Computed values

Compound	Symmetry	Case	Functional	Remark	Theoretical signed energy gap Eg including SOC (negative for overlapping bands) [eV]
ordered AlI1.5Br1.5	P31m	temperature: 300, doping: 19	r2SCAN's bands with HSE06's correction to the gap (with spin-orbit coupling)	-	2.70
SnS2	P63/mmc	temperature: 600, doping: 20	r2SCAN's bands with HSE06's correction to the gap (with spin-orbit coupling)	-	2.25
SrNdON	P4/mmm	temperature: 600, doping: 20	r2SCAN's bands with HSE06's correction to the gap (with spin-orbit coupling)	4f levels left out	1.00
ScSCl	Pmmn	temperature: 600, doping: 21	r2SCAN's bands with HSE06's correction to the gap (with spin-orbit coupling)	-	3.04
CaSiH6	R-3m	temperature: 600, doping: 21	r2SCAN's bands with HSE06's correction to the gap (with spin-orbit coupling)	-	2.63